At the DFT (PBEsol) level, MoCuPt (I4mm) shows a mean density of states in a window of roughly ±0.2 eV centred on EF of 0.502 states/eV per atom, a Fermi-surface average of vF of 4.956 10⁵ m/s, a Voigt–Reuss–Hill shear modulus of 116.6 GPa, a Young's modulus (Voigt–Reuss–Hill average) of 302.2 GPa, an elastic modulus C11 of 441.5 GPa and an elastic modulus C12 of 131.0 GPa.

At the HSE06+D3(BJ) level, α-SeO2 ([110], [001] shear strain component = +0.75%) shows a theoretical smallest direct gap of 5.458 eV, an energy difference ΔE with respect to the unstrained lattice of 0.022 meV/atom and a shearing stress of 0.061 GPa.

At the vdW-DF3-opt1 level, AlNbO4 (F-43m) (remark: doubtful) shows a hole effective mass mh* harmonically averaged over directions of 2.233 m0.

According to HISS, BeZn2S3 (P3m1) (under 1 GPa pressure) (remark: without LO-TO splitting) has a maximum zone-center phonon frequency (no LO-TO splitting) of 616 cm-1.

According to HSE06 hybrid DFT, ordered Hf0.5Ti0.5N (I4_1/amd) has a heat of formation of -1.76 eV atom⁻¹.

At the GFN1-xTB (tight binding) level, B20 CoSi (+1.5% uniaxial deformation along [111]) shows an energy difference ΔE with respect to the unstrained lattice of 1.405 meV/atom and a uniaxial tensile stress (negative in compression) of 2.535 GPa.

According to PET-OMat-S (machine-learned potential), ordered Ta1.5Nb0.5VC3 (P4mm) (remark: without LO-TO splitting) has a maximum zone-center phonon frequency (no LO-TO splitting) of 712 cm-1.

According to r2SCAN meta-GGA, SrV2O6 (C2/m) (+1.6% biaxial strain in the (010) plane) (remark: doubtful: two programs disagree under PBEsol) has a shortest bond length from Sr to its first coordination sphere of 2.469 Å.

At the r2SCAN meta-GGA level, TiPdSi (F-43m) shows a theoretical smallest direct gap of 1.710 eV.

At the r2SCAN meta-GGA level, K2PtF4Cl2 (I4/mmm) shows a wavenumber of the lowest-lying optical phonon at the Brillouin zone centre (negative if imaginary) of -76.90 cm-1, a mean high-frequency relative permittivity of 2.673, a polarization-averaged long-wavelength refractive index of 1.635 and a signed birefringence (nε − nω) of 0.199.

According to rMGGAC, Ba4PtP (P2/m) (+1% (010) biaxial strain) has a theoretical band gap Eg of 0.00 eV.

At the PET-OMAD-S (machine-learned potential) level, ordered In0.5Ga0.5P0.75Sb0.25 (R3m) shows a K0 of 62 GPa.

At the r2SCAN+D3(BJ) level, Hf2TiSe4Te2 (P3m1) shows an atomic volume of 26.0 Å³ per atom.

At the r2SCAN meta-GGA level, half-Heusler YNiBi shows an effective mass of electrons of 0.71 m0.

According to HSE06 hybrid DFT, InGa3As3N (Pm) (+1.2% uniaxial deformation along [001]) has an energy difference ΔE with respect to the unstrained lattice of 1.183 meV/atom and a uniaxial tensile stress (negative in compression) of 1.523 GPa.

According to OFR2, ZrCoSi (P4/nmm) has an atomic volume of 14.7 Å³ per atom.